We ran rev-vdW-DF2 on the (101) surface plane of RhSn2 (space group I4/mcm, No. 140) (4.2 Å thick layer) (remark: doubtful: it includes the strain energy of another functional's geometry) and found that its surface energy is 1.04 J/m².

We ran DFT-HSE06 on In4BiSb3 (space group I4mm) and found that its theoretical band gap is 0.00 eV.

We ran DFT-PBEsol on YAu2Ga2 (space group Cmme) and found that its density of states within about 0.4 eV of the Fermi level is 0.433 states/eV per atom.

When Pb_Sn in Ti5Sn3 (space group P6_3/mcm, No. 193) (1/12 substitution) is calculated with DFT-r2SCAN, the density of states within about 0.4 eV of the Fermi level is 0.839 states/eV per atom.

We ran DFT-r2SCAN on Fe_Se (site 1 of 2) in epsilon-indium(II) selenide (space group P-6m2, No. 187) (1/16 substitution) and found that its net spin moment of the cell is 4 μB and its largest spin moment on one atom is 3.400 μB.

We ran DFT-r2SCAN on Sc3Te4 (space group Pbam, No. 55) and found that its density of states within about 0.4 eV of the Fermi level is 0.382 states/eV per atom.

When the (10-11) surface plane of Rh2ZnSn4 (space group R-3m, No. 166) (11.1 Å thick layer) is calculated with DFT-HSE06, the work function is 4.45 eV.

We ran DFT-HSE06 on Sr6GeO8 (space group Fm-3m) and found that its energy of formation is -2.54 eV per atom.

When Pd2Au2Zn (space group Fmmm, No. 69) is calculated with SG4, the density of states within about 0.4 eV of the Fermi level is 0.291 states/eV per atom.

When the (100) surface plane of SrPdZnSn2 (space group P4/nmm, No. 129) (4.5 Å thick layer) is calculated with DFT-PBEsol, the theoretical band gap is 0.00 eV.

When V_Ta[0] (site 4 of 5) in ordered Ta7W0.5Mo0.5 (space group P4/mmm, No. 123) (32-atom supercell, elemental reference states) is calculated with r2SCAN+SOC, the defect formation energy is 3.38 eV.

We ran vdW-DF2 on the (11-20) surface of Ti2AgCu3 (space group P3m1) (8.1 Å film) (remark: doubtful: it includes the strain energy of another functional's geometry) and found that its surface energy is 0.84 J/m².

When Er_W in β-tungsten silicide (1/9 substitution) is calculated with SevenNet-0 (machine-learned potential), the substitution energy is -0.42 eV.

When Bi substituting for As in YZrAs (space group P4/nmm) (1 in 8) is calculated with DFT-r2SCAN, the lattice constant a is 4.152 Å, the lattice constant c is 7.978 Å, the mean distance from the doped site to its 9 nearest neighbours is 3.090 Å and the change in volume per atom is 2.378 %.

When the (001) surface plane of Ti3W (space group Cmcm, No. 63) (4.4 Å thick layer) is calculated with DFT-PBEsol, the surface energy is 2.13 J/m².

When V_Ta[0] in TiTaB3 (space group Cmcm, No. 63) (50-atom supercell, elemental reference states) is calculated with r2SCAN+SOC (remark: doubtful: it includes the strain energy of another functional's geometry), the defect formation energy is 4.82 eV.